Q: What does transition-state theory on HSE06-D3(BJ)//r2SCAN+rVV10 with a ωB97M-V cluster correction give for the etch step (*O)2SiF2 + HF(g) + HF(g) → (*O)SiF3 + *OH + HF(g) (HF breaking the Si-O back bond, with a second HF as the proton's relay; once the site has reacted with 2 HF) on bare α-quartz SiO2(0001) closed by siloxane bridges (1.44 nm² cell) (remark: r2SCAN+rVV10 missed its lab check on barriers)?
A: The log10 of the elementary-step rate constant in s⁻¹ from the adsorbed state at T = 25 °C is -3.0, the log10 of the elementary-step rate constant in s⁻¹ from the adsorbed state at T = 250 °C is 3.1 and the log10 of the elementary-step rate constant in s⁻¹ from the adsorbed state at T = 600 °C is 6.3.

Q: What does transition-state theory on RPBE//r2SCAN+rVV10 give for the etch step (*N)SiF3 + HF(g) + HF(g) → *NH + HF(g) + SiF4(g) (HF breaking the last Si-N back bond, with a second HF as the proton's relay; once the site has reacted with 2 HF) on (0001) surface of β-Si3N4 terminated by F (6.0 nm⁻²) and NH (6.0 nm⁻²) (1.50 nm² cell) (remark: r2SCAN+rVV10 missed its lab check on barriers)?
A: The log10 of the elementary-step rate constant in s⁻¹ from the adsorbed state at T = 25 °C is -11.1 and the log10 of the elementary-step rate constant in s⁻¹ from the adsorbed state at T = 250 °C is -1.8.

Task: estimate the transition-state theory on HSE06-D3(BJ)//r2SCAN+rVV10 with a ωB97M-V cluster correction result for the reaction SnH4(g) → SnH3* + H* (dissociative adsorption) at the two atoms of one dimer (bare Ge and bare Ge) on otherwise Cl-passivated Ge(001)-2×1 surface (2.56 nm² cell) (remark: r2SCAN+rVV10 missed its lab check on barriers).
Answer: log10 k_ads→TS (k in s⁻¹) at 300 °C 9.4, log10 k_ads→TS (k in s⁻¹) at 400 °C 9.8 and log10 k_ads→TS (k in s⁻¹) at 500 °C 10.2

Task: estimate the transition-state theory on HSE06-D3(BJ)//r2SCAN+rVV10 with a ωB97M-V cluster correction result for the etch step (*Si)2(*SiBr)SiBr + H2O(g) + H2O(g) → (*Si)2(*SiBr)Si(OH) + HBr(g) + H2O(g) (H2O replacing Br, with a second H2O as the proton's relay) on Br-terminated Si(100)-(2×1) (one Br per dimer atom) (1.18 nm² cell) (remark: r2SCAN+rVV10 missed its lab check on barriers; the products lie above the transition state).
Answer: log10 of the elementary-step rate constant in s⁻¹ from the adsorbed state at T = 25 °C -3.0, log10 of the elementary-step rate constant in s⁻¹ from the adsorbed state at T = 250 °C 1.6 and log10 of the elementary-step rate constant in s⁻¹ from the adsorbed state at T = 600 °C 3.8